| Formula | Space group | Method | Computed band gap [eV] |
|---|---|---|---|
| C15 TaCo2 | Fd-3m | BLYP | 0.00 |